Computed values

We ran LDA on CoNiCu in P4mm and found that its theoretical VBM–CBM gap is 0.00 eV.

We ran LDA on ordered Mg₀.₄Zn₀.₆Se₀.₆Te₀.₄ in Cm, #8 and found that its theoretical VBM–CBM gap is 1.19 eV.

We ran HISS+SOC on La₃SbBiAs in C2/c, #15 (at 1 GPa) and found that its theoretical VBM–CBM gap is 0.00 eV.

We ran HSE06 on ordered Ge₀.₂₅Si₀.₇₅ in Cmcm, #63 and found that its theoretical VBM–CBM gap is 1.07 eV.

We ran PBEsol0 on ordered In₀.₅Ga₀.₂₅Al₀.₂₅Sb₀.₇₅As₀.₂₅ in P1, #1 and found that its theoretical VBM–CBM gap is 1.56 eV.

When VMg₂CaO₄ in Cmmm, #65 is calculated with HSE06 (remark: not the ground state), the theoretical VBM–CBM gap is 1.60 eV.

We ran HSE06 on CuSiAsSe in R3m, #160 (remark: doubtful) and found that its theoretical VBM–CBM gap is 0.24 eV.

Experimentally, Ag2CdGeS4 (orthorhombic, Pna2_1, Pna21) has a band gap of 2.32 eV. When Ag2CdGeS4 in I-42m is calculated with r2SCAN+D3(BJ), the theoretical VBM–CBM gap is 0.95 eV.

Experiment gives Al2S3 (P61) a band gap of 4.1 eV. When Al2S3 in I41md is calculated with TASK, the theoretical VBM–CBM gap is 4.57 eV.

We ran DD-r2SCANH on calcium dioxide (CaO₂) in Pa3̄, #205 and found that its theoretical VBM–CBM gap is 7.35 eV.

We ran HISS on GaCd₂Pd in Fmmm, #69 (on the lattice of PdAu2Ga) and found that its theoretical VBM–CBM gap is 0.00 eV.

When Lu₂TeH₄ in R3̄m, #166 is calculated with mBEEF (remark: doubtful: the cell isn't fully relaxed), the theoretical VBM–CBM gap is 1.05 eV.